tetragonal Nb1 Rh1 in P4/mmm, platinum at the rhodium position, 1 in 16
functional: HSE03
average DOS within approximately ±0.4 eV of the Fermi level: 0.740 states/eV per atom

monoclinic Al3 As1 In1 N3 in Pm, germanium at the arsenic position, 1 in 4
functional: DFT-LDA
average DOS within approximately ±0.4 eV of the Fermi level: 0.121 states/eV per atom

trigonal Pd1 Te2 in P3̄m1, nitrogen at the tellurium position, 1 in 18
functional: HISS
average DOS within approximately ±0.4 eV of the Fermi level: 0.335 states/eV per atom

rhombohedral C7 Nb1 Zr6 in R3̄m, neutral zirconium vacancy defect (site 1 of 3), 42-atom cell
functional: HSE
remark: doubtful: the cell's symmetry or starting geometry may have kept it from a lower structure
average DOS within approximately ±0.4 eV of the Fermi level: 0.218 states/eV per atom

Mg3Y4Ir in P4/mmm, neutral Ir vacancy, 32-atom cell
functional: r²SCAN
average DOS within approximately ±0.4 eV of the Fermi level: 0.837 states/eV per atom

monoclinic C1 Hf5 N5 Ti1 in Pm, neutral carbon on the nitrogen site (site 4 of 5), 24-atom cell
functional: HISS
average DOS within approximately ±0.4 eV of the Fermi level: 0.230 states/eV per atom

D019 WIr₃
functional: OFR2
average DOS within approximately ±0.4 eV of the Fermi level: 0.568 states/eV per atom

MgTiRh4Zn2 in P4/mmm, Al substituting for Zn (site 1 of 2), 1 in 8
functional: r²SCAN
average DOS within approximately ±0.4 eV of the Fermi level: 0.346 states/eV per atom

trigonal Mn3 Se4 Te2 in P3m1, neutral tellurium on the selenium site (site 1 of 4), 36-atom cell
functional: rVV10
average DOS within approximately ±0.4 eV of the Fermi level: 0.625 states/eV per atom
spin polarisation near the Fermi level: -5.91 %
cell spin magnetic moment: 35.29 μB
largest on-site spin moment: 3.157 μB

tetragonal Al5 Mo1 Rh1 W1 in P4/mmm
functional: WC
average DOS within approximately ±0.4 eV of the Fermi level: 0.672 states/eV per atom

BaSrGe2 in Pmc21
functional: GGA-PBEsol
average DOS within approximately ±0.4 eV of the Fermi level: 0.450 states/eV per atom

monoclinic V6C5 in C2/m, neutral C vacancy (site 3 of 3), 33-atom cell
functional: r²SCAN
average DOS within approximately ±0.4 eV of the Fermi level: 0.529 states/eV per atom

monoclinic Ca3 Ge3 Pt2 in P2₁/m, neutral germanium vacancy defect (9-fold site), 32-atom cell
functional: r²SCAN
average DOS within approximately ±0.4 eV of the Fermi level: 0.470 states/eV per atom

tetragonal O5 Sr2 Ti2 in P4/mmm, neutral strontium interstitial, 36-atom cell
functional: HSE
average DOS within approximately ±0.4 eV of the Fermi level: 0.261 states/eV per atom

RhCuAl2 in Fm-3m, Pb substituting for Al, 1 in 16
functional: r2SCAN+SOC
average DOS within approximately ±0.4 eV of the Fermi level: 0.357 states/eV per atom

Zr2Ni2Au in P4/mbm
functional: GGA-PBEsol
average DOS within approximately ±0.4 eV of the Fermi level: 0.701 states/eV per atom

cubic Os2 Th1 in Fd3̄m, yttrium at the thorium position, 25% Y
functional: vdW-DF2
average DOS within approximately ±0.4 eV of the Fermi level: 1.077 states/eV per atom

triclinic Fe4 Ni3 in P1̄, neutral nickel vacancy defect (site 2 of 3), 28-atom cell
functional: r²SCAN
average DOS within approximately ±0.4 eV of the Fermi level: 0.701 states/eV per atom
spin polarisation near the Fermi level: -60.58 %
cell spin magnetic moment: 53.52 μB
largest on-site spin moment: 3.010 μB

FeCoNiAl in F-43m, neutral Al-on-Fe antisite, 32-atom cell
functional: HSE
average DOS within approximately ±0.4 eV of the Fermi level: 0.187 states/eV per atom
spin polarisation near the Fermi level: 13.96 %
cell spin magnetic moment: 43 μB
largest on-site spin moment: 3.505 μB

BaFeP in P4/nmm
functional: DFT-LDA
average DOS within approximately ±0.4 eV of the Fermi level: 0.787 states/eV per atom

monoclinic Pd1 Sr2 Zn5 in P2₁/m
functional: GGA-PBEsol
average DOS within approximately ±0.4 eV of the Fermi level: 0.477 states/eV per atom

AlTaC2 in P3m1
functional: r²SCAN
average DOS within approximately ±0.4 eV of the Fermi level: 0.118 states/eV per atom

hexagonal S4 V3 in P6₃/m, chlorine at the sulfur position (4-fold site), 1 in 16
functional: OFR2
average DOS within approximately ±0.4 eV of the Fermi level: 0.493 states/eV per atom

orthorhombic Nb1 Pt2 in Immm
functional: HSE
average DOS within approximately ±0.4 eV of the Fermi level: 0.438 states/eV per atom

tetragonal As1 Cu3 Se4 in I4̄2m, silver at the copper position (site 2 of 2), 1 in 12
functional: GGA-PBEsol
average DOS within approximately ±0.4 eV of the Fermi level: 0.407 states/eV per atom

orthorhombic Ag2 In1 Mg8 in Imm2, cadmium at the indium position, 1 in 4
functional: r2SCAN+rVV10
average DOS within approximately ±0.4 eV of the Fermi level: 0.292 states/eV per atom

trigonal Mo1 Se2 Te2 V1 in P3m1, chromium at the vanadium position, 1 in 4
functional: r2SCAN+rVV10
average DOS within approximately ±0.4 eV of the Fermi level: 0.225 states/eV per atom
spin polarisation near the Fermi level: 50.54 %
cell spin magnetic moment: 5.001 μB
largest on-site spin moment: 2.609 μB

Zr2NiAu3Al2 in P3m1, neutral Al-on-Ni antisite, 32-atom cell
functional: HSE
average DOS within approximately ±0.4 eV of the Fermi level: 0.353 states/eV per atom

Ca4Pt8Al5GaSi2 in C2, close pair
functional: DFT-LDA
average DOS within approximately ±0.4 eV of the Fermi level: 0.478 states/eV per atom

rock-salt YSe in Fm3̄m, arsenic at the selenium position, 1 in 27
functional: GGA-PBEsol
average DOS within approximately ±0.4 eV of the Fermi level: 0.440 states/eV per atom

YZrZn4 in F-43m, neutral Y vacancy, 24-atom cell
functional: r²SCAN
average DOS within approximately ±0.4 eV of the Fermi level: 0.744 states/eV per atom

orthorhombic Nb1 Pd2 in Immm, zirconium at the niobium position, 1 in 9
functional: r2SCAN+rVV10
average DOS within approximately ±0.4 eV of the Fermi level: 0.607 states/eV per atom